Computed values

r2SCAN+D3(BJ) predicts that an atomically thin sheet of BiSbSe2Te [R3m] (N = 2 layers) has a CBM depth below vacuum of 4.7 eV.